optB86b-vdW gives orthorhombic YF3 (Pnma) a formation energy of -4.31 eV per atom. As measured, YF3 (Pnma) has a formation enthalpy of -1718.8 kJ/mol (298 K).